GW (G0W0@r²SCAN) gives Zn<sub>2</sub>MoO<sub>4</sub>(SeO<sub>3</sub>) in P2<sub>1</sub> a theoretical VBM–CBM gap of 6.25 eV.

r²SCAN predicts that intermetallic La<sub>2</sub>IrCu in P4/mmm has an avg. Bader vol. (La) of 21.8 Å3, an avg. Bader vol. (Ir) of 27.5 Å3 and an avg. Bader vol. (Cu) of 24.1 Å3.